LuCoSi (P4/nmm) | MS0 | V/N 16.0 Å³ per atom
Cs2Na2TiTe4 (C222) | LDA | V/N 37.5 Å³ per atom
TaTi2N3 (P31m) | r2SCAN+SOC | V/N 12.4 Å³ per atom
Mg2Zn3CdS2Se4 (P1), (100)-plane biaxial strain: -3% | PET-OMat-S (machine-learned potential) | V/N 23.5 Å³ per atom
In4BN2Sb3 (R3m) | LDA | V/N 21.5 Å³ per atom
Ti5Ir (Cmmm) | r2SCAN+SOC | V/N 16.2 Å³ per atom
VRuAs (F-43m) | LDA | V/N 15.3 Å³ per atom
NaCoO2 (P4/nmm) | rev-vdW-DF2+U (remark: not the ground state) | V/N 12.7 Å³ per atom
Pb3GeSn2 (P3m1) | LDA | V/N 34.4 Å³ per atom
Ca4NAsTe (Cmcm) | GGA-PBEsol | V/N 23.9 Å³ per atom
Sr2MgTeO6 (C2/m) | GGA-PBEsol | V/N 12.4 Å³ per atom
Ru3Ge2 (P-3m1) | GGA-PBEsol | V/N 14.8 Å³ per atom